First-principles data

crystal; symmetry; case; method; result
ZnInGa2As3Te; Pc; -; r2SCAN+rVV10; bulk modulus 64 GPa
Hf3ZrO8; P-1; V_O center; r2SCAN, against HSE06's band edges; "thermal ionisation energy of the V_O donor to the conduction band 1.46 eV; distance of the deepest charge transition level from the closer band edge 2.04 eV"
Pb2Sc9N6S2; P-3m1; -; PBEsol; calculated VBM–CBM gap 0.00 eV
Zr2CuSi2PSe(001) surface; P4/nmm; -; r2SCAN+rVV10; surface formation energy 0.35 J m-2